Computed values

r2SCAN predicts that YInW2N6 in C2 (no spin) has a mass per unit volume of 7.65 g/cm3, a crystal binding energy relative to isolated atoms of 5.77 eV atom⁻¹ and a DOS(E_F) of 0.059 per eV per atom.
r2SCAN predicts that rhombohedral Fe₇Ti₆Zn₅ in R3̄m (spin-restricted) has a mass per unit volume of 7.14 g/cm3, a crystal binding energy relative to isolated atoms of 3.77 eV atom⁻¹ and a DOS(E_F) of 1.264 per eV per atom.
r2SCAN+rVV10 predicts that SiBAsO6 in P1 has a mass per unit volume of 3.59 g/cm3, an E_compound − E_competing phases of 43 meV/atom and a crystal binding energy relative to isolated atoms of 5.69 eV atom⁻¹.
r2SCAN+rVV10 predicts that LiGeTe2 in P2/m has a mass per unit volume of 4.95 g/cm3, an E_compound − E_competing phases of 9 meV/atom, a crystal binding energy relative to isolated atoms of 3.15 eV atom⁻¹ and a DOS(E_F) of 0.05 per eV per atom. When LiGeTe2 (triclinic) is measured, the density is 4.9 g/cm³ (X-ray density).
r2SCAN+rVV10 gives trigonal NbP₅Ti₃ in P3m1 a mass per unit volume of 4.63 g/cm3, an E_compound − E_competing phases of 61 meV/atom, a crystal binding energy relative to isolated atoms of 5.45 eV atom⁻¹ and a DOS(E_F) of 0.38 per eV per atom.
r2SCAN+rVV10 gives triclinic Hf₃S₅ in P1̄ a mass per unit volume of 7.05 g/cm3, an E_compound − E_competing phases of 4 meV/atom, a crystal binding energy relative to isolated atoms of 6.22 eV atom⁻¹ and a DOS(E_F) of 0.32 per eV per atom.
r2SCAN predicts that Pb2ScRuO6 in C2/m has a mass per unit volume of 8.47 g/cm3, an E_compound − E_competing phases of 21 meV/atom and a crystal binding energy relative to isolated atoms of 5.17 eV atom⁻¹.
r2SCAN+rVV10 predicts that Ta2VBi in Cm has a mass per unit volume of 12.34 g/cm3, an E_compound − E_competing phases of 77 meV/atom, a crystal binding energy relative to isolated atoms of 6.02 eV atom⁻¹ and a DOS(E_F) of 0.87 per eV per atom.
r2SCAN gives ThC in R-3m a mass per unit volume of 10.63 g/cm3, an E_compound − E_competing phases of 45 meV/atom, a crystal binding energy relative to isolated atoms of 7.15 eV atom⁻¹ and a DOS(E_F) of 0.56 per eV per atom. Experiment gives ThC (NaCl type, Fm-3m) a density of 10.67 g/cm³ (x-ray). Experiment gives ThC (cubic, Fm-3m) a cohesive energy of 7.35 eV per atom (atomization energy from thermochemical data at 298 K).
r2SCAN+rVV10 gives trigonal HfMoSnTe₆ in P3 a mass per unit volume of 6.95 g/cm3, an E_compound − E_competing phases of 42 meV/atom, a crystal binding energy relative to isolated atoms of 3.92 eV atom⁻¹ and a DOS(E_F) of 0.19 per eV per atom.
r2SCAN predicts that triclinic BeH₇KOs in P1̄ has a mass per unit volume of 3.64 g/cm3, an E_compound − E_competing phases of -56 meV/atom and a crystal binding energy relative to isolated atoms of 3.15 eV atom⁻¹.
r2SCAN gives orthorhombic BaGe in Cmcm (spin-restricted) a mass per unit volume of 5.27 g/cm3, a crystal binding energy relative to isolated atoms of 3.68 eV atom⁻¹ and a DOS(E_F) of 0.226 per eV per atom.
r2SCAN+U gives rhombohedral In₂NiO₆Sn in R3 a mass per unit volume of 7.02 g/cm3.
r2SCAN predicts that monoclinic BCr₂O₁₀PV₂ in C2 has a mass per unit volume of 4.14 g/cm3 and a crystal binding energy relative to isolated atoms of 5.90 eV atom⁻¹.
r2SCAN predicts that orthorhombic LaMoO₃ in Pnma has a mass per unit volume of 7.11 g/cm3, an E_compound − E_competing phases of 77 meV/atom and a crystal binding energy relative to isolated atoms of 6.43 eV atom⁻¹.
r2SCAN+rVV10 gives tetragonal PbZr₂ in I4/mmm a mass per unit volume of 9.40 g/cm3, a crystal binding energy relative to isolated atoms of 5.33 eV atom⁻¹ and a DOS(E_F) of 0.398 per eV per atom.
r2SCAN predicts that orthorhombic B₂Mn₄W in Cmmm has a mass per unit volume of 9.46 g/cm3, an E_compound − E_competing phases of 134 meV/atom, a crystal binding energy relative to isolated atoms of 4.91 eV atom⁻¹ and a DOS(E_F) of 0.44 per eV per atom.
r2SCAN gives orthorhombic NTa₂ in Pnnm (spin-restricted) a mass per unit volume of 15.70 g/cm3, a crystal binding energy relative to isolated atoms of 7.90 eV atom⁻¹ and a DOS(E_F) of 0.392 per eV per atom. Experiment gives NTa2 (P63/mmc) a density of 15.6 g/cm³ (300 K, bulk material) and a cohesive energy of 7.98 eV per atom (atomization enthalpy at 298 K, thermochemical cycle).
r2SCAN+U predicts that triclinic HfO₅Ti₃ in P1̄ has a mass per unit volume of 6.40 g/cm3 and an E_compound − E_competing phases of 147 meV/atom.
r2SCAN predicts that tetragonal CMo₃Ta₃ in P4/nmm has a mass per unit volume of 13.34 g/cm3, an E_compound − E_competing phases of 45 meV/atom, a crystal binding energy relative to isolated atoms of 7.25 eV atom⁻¹ and a DOS(E_F) of 0.41 per eV per atom.
r2SCAN+rVV10 gives monoclinic Gd₂O₄Sn in C2/c a mass per unit volume of 7.37 g/cm3, an E_compound − E_competing phases of 34 meV/atom and a crystal binding energy relative to isolated atoms of 6.47 eV atom⁻¹.
r2SCAN gives Lu3CuO5 in P21/c a mass per unit volume of 8.55 g/cm3, an E_compound − E_competing phases of 93 meV/atom and a crystal binding energy relative to isolated atoms of 6.66 eV atom⁻¹.
r2SCAN gives rhombohedral BIn₂ in R3̄m a mass per unit volume of 6.33 g/cm3, a crystal binding energy relative to isolated atoms of 3.58 eV atom⁻¹ and a DOS(E_F) of 0.30 per eV per atom.
r2SCAN+rVV10 predicts that rhombohedral Be₂FO₃Sb in R3 has a mass per unit volume of 4.16 g/cm3, an E_compound − E_competing phases of 57 meV/atom and a crystal binding energy relative to isolated atoms of 5.37 eV atom⁻¹.